Computed values

[r²SCAN] hexagonal barium antimonide BaSb [P-6m2]: volume per atom = 43.7 Å3/atom
[PBEsol] rhombohedral V-Fe compound V3Fe5 [R32] (remark: doubtful): magnetic moment per atom = 0.66 μ_B/atom
[HSE06+BSE] CsBi2F7 [Cmmm], +1.5% uniaxial strain along [001]: binding energy of the first direct exciton = 0.980 eV, E_opt (first bright exciton) = 3.819 eV, n(589 nm) with excitonic effects = 1.896
[PBEsol] Cd5ZnSe3Te3 [P3m1]: formation energy per atom = -0.46 eV/atom
[AK13] cubic sodium silver zirconium selenide NaAg3ZrSe4 [P-43m]: harmonic average of the effective mass of holes over crystal directions = 0.916 m0
[r²SCAN] tetragonal Ta-W compound Ta4W [I4/m] (remark: without LO-TO splitting): top zone-centre optical mode = 166 cm-1
[HSE06] BeHg2ZnTe4 [Pmm2]: volume per atom = 30.1 Å3/atom
[LDA] tetragonal magnesium silver titanium sulfide MgAg2TiS4 [I-42m]: volume per atom = 21.2 Å3/atom
[HSE06] orthorhombic Nb-Ru compound Nb5Ru [Cmmm]: formation energy per atom = -0.22 eV/atom
[PBEsol] tetragonal Ti-Pd-Ag compound Ti3PdAg2 [P4/mmm]: orientationally averaged ρλ figure of merit = 6.776 10⁻¹⁶ Ω m², basal-plane ρλ = 6.079 10⁻¹⁶ Ω m², product of resistivity and electron mean free path along the c direction = 8.796 10⁻¹⁶ Ω m², GH = 50.77 GPa, isotropic Young's modulus in the Voigt–Reuss–Hill (VRH) scheme = 136.0 GPa, elastic constant C11 = 197.9 GPa
[HSE12s] MgScInGa [Pmmm]: frequency of the lowest Γ-point optical mode (negative values denote imaginary frequencies) = 112.7 cm-1
[PET-OMAD-S (machine-learned potential)] Ta2Nb2CN [Pm]: formation energy per atom = -0.80 eV/atom
[N12] tetragonal AgPbSeF [P4/nmm], biaxial ε∥ = -1.5%, (001) plane: E(ε) − E(0) = 2.387 meV atom⁻¹, direction-averaged in-plane stress σip (positive for tension) = -1.202 GPa
[HISS] InGaS2 [I4/mcm]: volume per atom = 22.7 Å3/atom
[HSE06] rhombohedral Sn2Ge3SeTe4 [R3m], biaxial ε∥ = -1.6%, (11-20) plane: computed VBM–CBM gap = 0.36 eV
[PET-OMat-S (machine-learned potential)] Ga2AlIn2As5 [R3m] (remark: without LO-TO splitting): top zone-centre optical mode = 348 cm-1
[r²SCAN] sulvanite-type Cu3TaTe4: volume per atom = 26.5 Å3/atom
[PBEsol] tetragonal zirconium nickel silicide ZrNiSi2 [P4/nmm] (remark: without LO-TO splitting): top zone-centre optical mode = 388 cm-1
[r²SCAN+D3(BJ)-ATM] trigonal lanthanum hafnium niobium oxide LaHfNbO6 [P-31c] (remark: doubtful): CBM effective mass = 3.21 m0
[r²SCAN] cubic In2Ge2Te7 [Fd-3m]: density = 5.957 g/cm3, average nearest-neighbor distance ⟨dNN⟩ = 2.870 Å, length of lattice vector a = 14.14 Å, mean distance between the Te site and its first-shell neighbors = 2.864 Å
[PBEsol] tetragonal Cs3Ag2Cl2Br3 [I4/mmm], uniaxial [110] strain of -1% (remark: without LO-TO splitting): top zone-centre optical mode = 202 cm-1
[r²SCAN] Re4S4Te3Se [R3m], +1% biaxial strain in the (0001) plane: strain perpendicular to the (0001) plane = -0.575 %
[LDA] FeGa [Pm-3m], on the lattice of FeAl: DOS within ~0.2 eV of EF = 1.110 states/eV per atom, Fermi velocity averaged over the Fermi surface = 2.996 10⁵ m/s, spin polarisation near the Fermi level = -68.18 %, max. atomic spin moment ms = 0.641 μB
[r²SCAN] orthorhombic W-V compound W3V [Cmmm]: DOS within ~0.2 eV of EF = 0.464 states/eV per atom, Fermi velocity averaged over the Fermi surface = 6.085 10⁵ m/s